Simulation summary

tetragonal BaCrNa$_2$O$_4$ (I-42m, no. 121) / HSE06 / largest magnitude of the magnetisation integrated over one Cr-centred atomic sphere 1.55 Bohr magnetons
LaCo2SiP (I4mm) / HSE06 / largest magnitude of the magnetisation integrated over one Co-centred atomic sphere 1.22 Bohr magnetons
rhombohedral Cr$_3$GaMn$_2$O$_8$ (R-3m, no. 166) / HSE06 / largest magnitude of the magnetisation integrated over one Mn-centred atomic sphere 4.05 Bohr magnetons / largest magnitude of the magnetisation integrated over one Cr-centred atomic sphere 2.46 Bohr magnetons
orthorhombic CoCu$_3$O$_6$ (Cmmm, no. 65) / HSE06 / largest magnitude of the magnetisation integrated over one Co-centred atomic sphere 1.92 Bohr magnetons / largest magnitude of the magnetisation integrated over one Cu-centred atomic sphere 1.09 Bohr magnetons / largest magnitude of the magnetisation integrated over one O-centred atomic sphere 0.40 Bohr magnetons
triclinic AgO$_8$P$_2$Rh (P-1, no. 2) / HSE06 / largest magnitude of the magnetisation integrated over one Ag-centred atomic sphere 0.56 Bohr magnetons / largest magnitude of the magnetisation integrated over one Rh-centred atomic sphere 0.55 Bohr magnetons
orthorhombic Cl$_7$Cu$_2$Rb$_3$ (Ccce, no. 68) / HSE06 / largest magnitude of the magnetisation integrated over one Cu-centred atomic sphere 0.64 Bohr magnetons
CsCrSnCl6 (P312) / HSE06 / largest magnitude of the magnetisation integrated over one Cr-centred atomic sphere 2.76 Bohr magnetons
LiV2Br6 (P-31m) / HSE06 / largest magnitude of the magnetisation integrated over one V-centred atomic sphere 2.52 Bohr magnetons
orthorhombic Am$_3$O$_7$U (Cmcm, no. 63) / HSE06 / largest magnitude of the magnetisation integrated over one Am-centred atomic sphere 5.56 Bohr magnetons / largest magnitude of the magnetisation integrated over one U-centred atomic sphere 0.90 Bohr magnetons
orthorhombic CaF$_8$MoNa$_2$ (Pmmm, no. 47) / HSE06 / largest magnitude of the magnetisation integrated over one Mo-centred atomic sphere 1.20 Bohr magnetons
Ni2FeSbO6 (R3) / HSE06 / largest magnitude of the magnetisation integrated over one Fe-centred atomic sphere 4.02 Bohr magnetons / largest magnitude of the magnetisation integrated over one Ni-centred atomic sphere 1.71 Bohr magnetons / largest magnitude of the magnetisation integrated over one O-centred atomic sphere 0.14 Bohr magnetons
triclinic Cu$_5$O$_{13}$TlV$_3$ (P-1, no. 2) / HSE06 / largest magnitude of the magnetisation integrated over one Cu-centred atomic sphere 0.76 Bohr magnetons / largest magnitude of the magnetisation integrated over one O-centred atomic sphere 0.16 Bohr magnetons